{"formula": "Ti diffusion along the coincidence interface of Cu(111) with β-Si3N4(0001)", "case": "9:1 coincidence cell, rotation angle 0°, Si3N4 strained by -0.3% and -0.3%", "xc": "RPBE", "remark": "the same calculation in r2SCAN missed its lab check; an idealized interface", "segregation energy relative to the most stable site in bulk Cu (negative = favourable) [eV]": -0.87}
{"formula": "intergranular diffusion of Pd along the Σ5 (310)[001] symmetrical tilt boundary in fcc Cu", "xc": "r²SCAN", "remark": "this method missed its lab check", "segregation energy relative to the most stable site in bulk Cu (negative = favourable) [eV]": -0.47}
{"formula": "Zr diffusion along the Cu(111)/Ru(0001) coincidence interface", "case": "coincidence lattice with 13:12 surface cells, θ = 16.1°, ε(Ru) = -2.7%, -2.7%", "xc": "RPBE", "remark": "the same calculation in r2SCAN missed its lab check; an idealized interface", "segregation energy relative to the most stable site in bulk Cu (negative = favourable) [eV]": -1.06}